formula, symmetry, system, method, remark, result
a-SiO2 terminated by OH at an areal density of 4.1 nm⁻², -, "band of the bend of CH bonded to two C (the 3rd highest in wavenumber of 6 such; 2 modes per cell) at the reacting site after the step O-H* + SiPh(OMe)3 → O-SiPh(OMe)2* + MeOH, 1.5 nm² surface cell", r²SCAN+rVV10, "such values missed their lab check in r2SCAN+rVV10; one small patch, and a learned potential made the glass; the product may have lower forms", ω_harm (lowest mode of the band) 1188 cm-1; max. harmonic freq. in the band 1211 cm-1
pristine (-111) facet of m-HfO2, -, "F atom (bonded to S, and to Hf of the surface) of intact adsorbed SF6, at a coverage of 0.76/nm²", r²SCAN+rVV10, -, d(F–S) 1.60 Å; adsorbate–surface F–Hf bond length 2.63 Å; height h above the top non-H atom of the adsorbate-free slab 1.4 Å
"Ir(111), with a quarter layer of O in fcc hollows (2×2)", -, "C atom (bonded to 3 H and N; one of 8 alike) of intact adsorbed Sn(NMe2)4, coverage 0.98 per nm²", r²SCAN ΔSCF on r²SCAN+rVV10 geometries, "not checked against measurements; partly dissociated, with a bond stretched by over 18%", "work-function-corrected C 1s binding energy shift (adsorbate-free surface Φ added) from C bonded to 3 H and N in tetrakis(dimethylamido)tin(IV) vapour -1.02 eV; initial-state term of the C 1s BE shift against C bonded to 3 H and N in tetrakis(dimethylamido)tin(IV) vapour, after addition of the work function of the surface without the adsorbate 1.17 eV; final-state (screening) part of the C 1s shift (relative to C bonded to 3 H and N in gaseous Sn(NMe2)4, after adding the adsorbate-free surface's work function) -2.19 eV"
amorphous Ga2O3, -, "Ga atom (bonded to 6 O; 2.98 Å from the defect) at interstitial H (charge -1; as H on metal; nearest metals Ga at 1.5 Å, Ga at 2.9 Å, Ga at 2.9 Å, Ga at 3.0 Å and Ga at 3.3 Å)", HSE06 on r²SCAN geometries, such values missed their lab check; a learned potential made the glass; usually not the lowest form at this charge, nuclear quadrupole coupling constant C_Q of ⁷¹Ga 8.5 MHz
4H-SiC, P63mc, "W on Si's site, on the 2a site with 4 C neighbours at a mean 1.88 Å", r2SCAN, -, Bader charge of the W atom in charge state +2 2.02 e; Bader charge of the W atom in charge state +1 1.83 e; Bader charge of the W atom in charge state 0 1.61 e
amorphous Si3N4 with 4.3 NH2 and 4.3 NH per nm², -, "reaction N-H* + Hf(NMe2)4 → N-Hf(NMe2)3* + HNMe2 (Hf(NMe2)4 = tetrakis(dimethylamido)hafnium) at a full inhibitor layer of butyltrihydroxysilane (bound by Si(nBu)(OH)3 + NH2* → SiC4H11O3* + NH3; 3.4 per nm²), less one molecule per cell,, 1.16 nm² cell, gas at 10 Pa", transition-state theory on ωB97M-V//r²SCAN+rVV10, not checked against measurements; an unconfirmed saddle; its edge-sharing tetrahedra may be unusually reactive; one patch of a glass that a learned potential made; the reference layer relaxed to a lower form; the slab has a lower form; with estimated vibrations, log10(k/s⁻¹) from the adsorbed state at 250 °C -2.7
"aqueous conversion of [LaF3(H2O)5] (distorted dodecahedral, singlet) to [LaF3(H2O)2] (square pyramidal, singlet)", -, H₂O(l) used to balance the equation, r²SCAN-D4/SMD//B3LYP-D4 with no outer waters, not checked against measurements, standard Gibbs energy change at 25 °C -8.8 kJ/mol
"bare NiAl(110) following bromine adsorption, 1.1 × 10¹⁴ cm⁻² Br added", -, "reaction 1/2 Br2(g) → Br(surface), 0.92 nm² supercell", r²SCAN+rVV10, this method missed its lab check, mean ΔE_rxn from zero up to this coverage -1.92 eV
Ni(CH3C(O)CHC(CH2)O) adspecies on the (111) surface of Ni/Si-terminated NiSi, -, -, RPBE//rev-vdW-DF2, the same calculation in rev-vdW-DF2 missed its lab check, "formation energy relative to Ni(s), CH4(g), H2O(g) and H2(g) 5.45 eV"
system of two uncharged Be atoms in free space, -, "lowest-energy electronic solution found, head-on encounter, energy as E_CM", scalar-relativistic CCSD(T), not checked against measurements, minimum interatomic separation R_min in a collision at 1 eV 1.785 Å; minimum interatomic separation R_min in a collision at 3 eV 1.489 Å; minimum interatomic separation R_min in a collision at 10 eV 1.077 Å; minimum interatomic separation R_min in a collision at 30 eV 0.697 Å; minimum interatomic separation R_min in a collision at 100 eV 0.4307 Å; minimum interatomic separation R_min in a collision at 300 eV 0.2632 Å
Si-I, -, "C-F pair (C_i–F_i), charge -1, Cs symmetry, atom: the defect's C, with 3 Si as neighbours", r2SCAN, further local modes may be missing, largest eigenvalue of the on-site force-constant matrix (all other atoms held fixed) 34.3 eV/Å²; on-site force constant along the intermediate principal axis (all other atoms fixed) 29.6 eV/Å²; on-site force constant along the softest direction (all other atoms fixed) 2.60 eV/Å²
the gas-phase dissociative ionization e⁻ + Mo(CO)(CNMe) → Mo(CNMe)⁺ + CO + 2 e⁻, -, CNMe: methyl isocyanide, PBE0-D3(BJ)//ωB97X-D3(BJ), not checked against measurements; a ground state's spin is unsure, thermodynamic threshold (T = 0 K) 7.07 eV
TaAs, I41md, "free-standing 0.52 nm thick (100) film, 3 atomic layers, 300 K, current along [001]", PBEsol + non-self-consistent spin-orbit coupling on rescaled r²SCAN geometries, not checked against measurements; very sensitive to the Fermi level, ballistic electrical conductance per unit width with a rigid -0.2 eV shift of the Fermi level 1.52 G₀/nm; ballistic electrical conductance per unit width with a rigid -0.1 eV shift of the Fermi level 1.51 G₀/nm; ballistic electrical conductance per unit width with a rigid +0.1 eV shift of the Fermi level 1.43 G₀/nm; ballistic electrical conductance per unit width with a rigid +0.2 eV shift of the Fermi level 1.55 G₀/nm
the aqueous reaction SiF2(SiH3)2 + H2O2 → SiF2(OOH)(SiH3) + SiH4, -, "undissociated molecules at 1 mol/L in pure water, no explicit solvent", DLPNO-CCSD(T)/CBS//B3LYP-D4 plus ωB97M-V/SMD solvation, checked against only a few measurements, reaction Gibbs energy Δ_rG at 25 °C -97.6 kJ/mol
gas-phase reaction Mo(acac)3 → Mo(acac)2(CH3) + CH3C(O)CHCO, -, acac: acetylacetonate, optB88-vdW//PBE0-D3(BJ), "the same calculation in ωB97M-V missed its lab check on main-group barriers; the saddle lies below the separated products; a bond opens before this saddle, over an unknown barrier", "one-step enthalpy of activation, 298 K 220.4 kJ/mol"
gas-phase reaction AlH2(OEt) → AlH2 + OEt, -, -, a collision-limit estimate on PBE0-D3(BJ), not checked against measurements, upper-limit estimate of log10(k_∞ / s⁻¹) at T = 200 °C -31.4; upper-limit estimate of log10(k_∞ / s⁻¹) at T = 300 °C -22.6; upper-limit estimate of log10(k_∞ / s⁻¹) at T = 400 °C -16.5
clean (110) facet of Mo, -, "reaction [C6H5N]H* + GaCl3 → [C6H5N]GaCl2* + HCl at a full inhibitor layer of aniline (bound by aniline → C6H6N* + ½ H2; 2.6 per nm²), surface cell area 1.54 nm²", rev-vdW-DF2//r²SCAN+rVV10, not checked against measurements, reaction energy between isolated reactants and isolated products 0.58 eV
Cl* on clean Rh(111), -, surface coverage 1.01 /nm², vdW-DF2, the same calculation in r2SCAN+rVV10 missed its lab check, "adsorption energy E_ads (negative = exothermic) -3.02 eV; adsorption energy per half Cl2 molecule consumed, free Cl2 as reference -1.88 eV"
"aqueous conversion of [Sc(HO2)3(H2O)3] (distorted dodecahedral, singlet, ligand bound by 3 O and 2 OH, protonated at O and coordinated O ×2) to [Sc(HO2)3(H2O)2] (pentagonal bipyramidal, singlet, ligand bound by 3 O and 2 OH, protonated at O and coordinated O ×2)", -, "balanced by liquid water; ligand, in any protonation state: peroxide", LC-ωPBE-D3(BJ)/SMD//B3LYP-D4 with no outer waters, not checked against measurements, standard Gibbs energy change at 25 °C -7.4 kJ/mol
amorphous InGaZnO4 with 6.9 OH per nm², -, "N atom (bonded to 2 C and Ta, and to Ga of the surface) of intact adsorbed Ta(NMe2)5, coverage 0.86 per nm²", r²SCAN+rVV10, "one small patch, and a learned potential made the glass; the surface is metastable, as it has a lower form; at best metastable, as a reacted form is lower", d(N–C) 1.47 Å; d(N–Ta) 2.35 Å; adsorbate–surface N–Ga bond length 2.05 Å; height h above the top non-H atom of the adsorbate-free slab 1.4 Å
"AlEt3 adsorbed on bare Si0.5Ge0.5(100), with buckled dimers (p(2×2))", -, "intact molecule, surface coverage 0.82 nm^-2", ωB97M-V//r²SCAN+rVV10, "the same calculation in r2SCAN+rVV10 missed its lab check; one random arrangement of the alloy; counts from the monomer, though the vapour can be largely dimers; at best metastable, as a reacted form is lower in r2SCAN+rVV10", adsorption energy E_ads (negative = exothermic) -1.36 eV
"neodymium-doped HfO2, monoclinic P21/c polymorph, 6.25% cation-site substitution, 1.56% of O sites vacant as compensation", -, "coherent with the (001) plane of the polar phase at -2% biaxial strain, in its own most stable orientation, one SQS supercell (Hf30Nd2O63)", r2SCAN, not checked against measurements; 4f levels left out, calculated VBM–CBM gap (counting any defect levels) 4.09 eV
MgO, Fm-3m, "S substituting for O, M_tot = 0 μ_B at q = +2, M_tot = 1 μ_B at q = +1", DD-r²SCAN, a lower electronic state was found; one vibration describes it poorly; such values missed their lab check, "Huang-Rhys parameter for charge state +2, from the relaxed geometry of charge state +1 27; effective phonon frequency ħΩ for charge state +2 in the +2/+1 configuration coordinate diagram 76 meV; Huang-Rhys parameter for charge state +1, from the relaxed geometry of charge state +2 98; effective phonon frequency ħΩ for charge state +1 in the +2/+1 configuration coordinate diagram 35 meV; FWHM at 0 K of the luminescence from electron capture by a centre of charge +2 0.90 eV"
intermediate minimum on the reaction profile for Ge–O scission by OH⁻ in the water-solvated GeO2 model cluster Ge(OH)2F-OGe(OH)3, -, "3 further explicit waters, etchant at 1 mol/L, associative path; at this point: adduct", B3LYP-D4/C-PCM, -, distance between the central Ge and the leaving O 1.878 Å